DFT results

crystal; symmetry; case; method; remark; result
ZrW4Ti3Si8; Pm, monoclinic; uniaxial strain ∥ [100]: +1.5%, transverse dimensions constant; MACE-MPA-0 (machine-learned potential); doubtful: it relaxed to a cell whose proportions differ from the given one's by over 8%; "energy relative to the unstrained structure 2.364 meV/atom; axial stress under uniaxial loading (tensile positive) 3.304 GPa"
InAl3P4; P3m1, trigonal; ε_biax = +2% in the (11-20) plane; CHGNet 0.3.0 (machine-learned potential); -; "energy relative to the unstrained structure 2.728 meV/atom; mean biaxial stress (tension positive) 1.036 GPa"
TaMoGeSi3; Amm2; +0.75% biaxial strain in the (001) plane; PET-OMAD-S (machine-learned potential); -; "energy relative to the unstrained structure 1.826 meV/atom; mean biaxial stress (tension positive) 2.711 GPa"
Mg2CdZn3O6; Pmmm, orthorhombic; ε_biax = +1.6% in the (001) plane, all other strains zero; PET-OMat-S (machine-learned potential); -; "energy relative to the unstrained structure 5.858 meV/atom; mean biaxial stress (tension positive) 5.265 GPa"
PbBe2Ge2; P4/nmm, tetragonal; uniaxial strain ε = +4.5% along [100]; PET-OMAD-S (machine-learned potential); -; "energy relative to the unstrained structure 5.714 meV/atom; axial stress under uniaxial loading (tensile positive) 2.418 GPa"
Ni2AuSn; P4/mmm; +3.6% biaxial strain in the (001) plane; PET-OMat-S (machine-learned potential); -; "energy relative to the unstrained structure 9.363 meV/atom; mean biaxial stress (tension positive) 2.579 GPa"
Mg2SSe; R-3m, rhombohedral; ε_biax = +1.2% in the (11-20) plane; PET-OMat-S (machine-learned potential); -; "energy relative to the unstrained structure 2.323 meV/atom; mean biaxial stress (tension positive) 1.587 GPa"
rutile-type tungsten dioxide; -; ε_biax = -2.4% in the (001) plane; GGA-PBEsol; -; "energy relative to the unstrained structure 28.34 meV/atom; mean biaxial stress (tension positive) -16.89 GPa"
Zr3CN2; Immm, orthorhombic; uniaxial strain ε = +1% along [001]; CHGNet 0.3.0 (machine-learned potential); -; "energy relative to the unstrained structure 0.778 meV/atom; axial stress under uniaxial loading (tensile positive) 1.887 GPa"
Ti4C3N; R-3m, rhombohedral; ε_biax = +1.2% in the (0001) plane; CHGNet 0.3.0 (machine-learned potential); -; "energy relative to the unstrained structure 3.254 meV/atom; mean biaxial stress (tension positive) 4.168 GPa"
CoNiF4; Cmmm, orthorhombic; ε_biax = +3.6% in the (001) plane; MACE-MPA-0 (machine-learned potential); -; "energy relative to the unstrained structure 12.61 meV/atom; mean biaxial stress (tension positive) 4.411 GPa"
Sn5O6; P21/c, monoclinic; uniaxial strain ε = +1% along [001]; MACE-MPA-0+D3(BJ) (machine-learned potential); -; "energy relative to the unstrained structure 0.340 meV/atom; axial stress under uniaxial loading (tensile positive) 0.624 GPa"